Crystal  Symmetry  System  Theory  Remark  Result
Si2CN4 (silicon carbodiimide nitride)  Aea2, No. 41  Pt_Si  DD-RSH-CAM  -  zero phonon line (hole capture at charge -2) 4.14 eV; relaxation energy (hole capture at charge -2) 0.83 eV; mean phonon energy (hole capture at charge -2) 98 meV; classical barrier to nonradiative capture (hole capture at charge -2) 3.29 eV; emission peak if radiative (hole capture at charge -2) 3.31 eV; emission width at 300 K (hole capture at charge -2) 0.69 eV
corundum (alumina)  -  Hf_Al-Va_O associate, charge -3, atom: O with 2 Al at 1.74 to 1.80 Å and 1 Hf at 2.17 Å, 2.2 Å from the defect  HSE06 ΔSCF on r²SCAN geometries  such values missed their lab check  core-level O 1s binding-energy shift (relative to the perfect crystal) -2.45 eV
c-boron nitride  -  Ce_B  HSE06  not converged with the cell's size; less sure for a partly filled d or f shell; the host's gap may be too narrow; not checked against measurements  transition level above valence band (+1/0) 3.62 eV; transition level below conduction band (+1/0) 2.17 eV
monoclinic HfO2  P21/c  La on Hf's site next to Y on Hf's site, charge -1, spin 1/2, about C1 symmetry, nucleus: Y with 7 O at 2.15 to 2.46 Å, part of the defect, 2.17 Å from the atom with the most spin  DD-PBE0 on HSE06 geometries  this charge is never the stable one; the isotropic part lacks core polarization  isotropic ⁸⁹Y hyperfine coupling a 7.66 MHz; axial ⁸⁹Y hyperfine coupling b (A∥ = a + 2b) -0.54 MHz
MoO2Cl2 on Ge(110) terminated by one H atom per surface Ge atom  -  0.74 intact molecules per nm²  ωB97M-V//r²SCAN+rVV10  not checked against measurements  adsorption energy (negative if bound) -0.40 eV
gaseous YCp2Br  -  name: bromobis(cyclopentadienyl)yttrium  B2GP-PLYP-D3(BJ)//ωB97X-D3(BJ)  not checked against measurements  vertical ionization energy 8.26 eV; adiabatic ionization energy 8.16 eV; vertical electron affinity 0.39 eV; adiabatic electron affinity 0.55 eV; anion vertical detachment energy 0.56 eV
VN (vanadium nitride)  P-6m2, No. 187  interstitial Os (Os_i) diffusion  r2SCAN  not checked against measurements  migration barrier (within the (001) plane) 1.28 eV; migration barrier (in all three dimensions) 1.53 eV; solution energy at the highest saddle (against bulk Os) 14.45 eV; energy of the true interstitial above the lowest form, where it takes a host atom's site 0.85 eV; migration barrier as a true interstitial, never resting on a host atom's site 1.01 eV
CH3O on Ru(10-15) at an initial Cp coverage of 1.8 nm⁻²  -  surface cell area 1.69 nm²  RPBE//rev-vdW-DF2  the same calculation in rev-vdW-DF2 missed its lab check on clean surfaces  formation energy (against CH4(g), H2O(g) and H2(g)) 0.81 eV
amorphous indium gallium oxide with an atomic In:Ga ratio of 1:5  -  O atom (bonded to 1 In and 2 Ga at 1.82 to 2.11 Å) (the lower in coupling of 2 such), pristine structure from quench run 6  HSE06 on r²SCAN geometries  such values missed their lab check; a learned potential made the glass  quadrupole coupling C_Q of ¹⁷O 4.81 MHz
amorphous gallium zinc oxide with an atomic Ga:Zn ratio of 5:1  -  Ga atom (with a share of the trapped electrons; neighbours O at 1.86, 1.91 and 1.93 Å; nearest metal Ga at 2.54 Å; 3.04 Å from the defect) at interstitial H (charge -1; as a hydroxyl; nearest metals Ga at 2.3 Å, Ga at 2.3 Å, Zn at 3.0 Å, Ga at 3.0 Å and Ga at 3.1 Å)  r2SCAN  such values missed their lab check; a learned potential made the glass; the structure isn't a minimum in HSE06; metals trap two of the electrons  quadrupole coupling C_Q of ⁷¹Ga -17.9 MHz; field-gradient asymmetry η 0.42
reaction SiCH3* → CH3* + Si* on Si-terminated NbSi2(10-12) precovered with 9.8 C per nm²  -  surface cell area 1.53 nm²  harmonic transition-state theory on RPBE//rev-vdW-DF2  the surface itself rearranges; the layer rearranges into a lower form than its reference; the layer has a lower arrangement that the search missed; counts from the reactant's rearranged layer; the top may be too high, as its layer is in a higher form than the reactant's; the search may have missed a lower arrangement of the layer; may include a further rebuilding of the surface; the layer is metastable  log10 of the forward rate constant in s⁻¹ (200 °C) -5.7; log10 of the forward rate constant in s⁻¹ (300 °C) -2.5; log10 of the forward rate constant in s⁻¹ (400 °C) -0.3
HfO2 in the tetragonal P42/nmc structure with Sc replacing 12.5% of the cations, charge-balanced by vacancies on 3.12% of the O sites  -  εxx = εyy = 0% referred to the polar phase's (001) plane, this phase's own lowest-energy orientation, one SQS realization, Hf28Sc4O62  r2SCAN  the same calculation in r2SCAN+rVV10 missed its lab check; the tetragonal cell is distorted, and is tetragonal only on average  mean static permittivity (at fixed strain) 31.9; static permittivity normal to the film (at fixed strain, with its fourfold axis in the film's plane) 33.3; lowest principal static permittivity (at fixed strain) 19.6; middle principal static permittivity (at fixed strain) 33.4; highest principal static permittivity (at fixed strain) 42.7
amorphous oxide with a metal composition of In:Ga:Zn = 2:3:1  -  Ga atom (bonded to 5 O at 1.84 to 2.13 Å), pristine structure from quench run 6  HSE06 on r²SCAN geometries  such values missed their lab check; a learned potential made the glass  quadrupole coupling C_Q of ⁷¹Ga 10.4 MHz
Mo (molybdenum)  Im-3m, No. 229  ordered alloy with Mn substituting for 1 of 16 Mo atoms, charge-neutral Mo15Mn cell with Pm-3m symmetry, uniaxial tensile loading along [100], all other stress components relaxed to zero  r2SCAN  -  true tensile stress (at 1% tensile strain) 3.59 GPa; true tensile stress (at 2.5% tensile strain) 8.58 GPa; true tensile stress (at 5% tensile strain) 15.8 GPa; true tensile stress (at 7.5% tensile strain) 21.7 GPa; true tensile stress (at 10% tensile strain) 25.9 GPa; true tensile stress (at 12.5% tensile strain) 27.7 GPa
reaction Pt(CH3)2(CO)2* → Pt(CH3)2(CO)* + CO* on Si-terminated PtSi(011) (axes b < a < c) precovered with 17.7 Pt per nm²  -  surface cell area 1.58 nm²  RPBE//rev-vdW-DF2  the clean surface's value is doubtful  energy of the transition state less that on the clean surface, both relative to the gas -1.11 eV
TaN (tantalum nitride)  P-6m2, No. 187  La diffusion via vacancies, replacing tantalum, with a tantalum-site vacancy as its partner  PBEsol on r²SCAN geometries  the same calculation in r2SCAN missed its lab check; may not be converged with the cell's size; a structure wasn't relaxed in its final electronic state  activation energy of diffusion at a fixed vacancy concentration 2.44 eV